Computed values

## GaTl2Ge3SiBO12 (No. 82), (100) slab
DFT-r2SCAN results
surface energy: 0.64 J/m2